Computed values

When LaPd₂Al₂ in #129 is calculated with PBEsol, the density of states within about 0.4 eV of the Fermi energy is 0.717 states/eV per atom.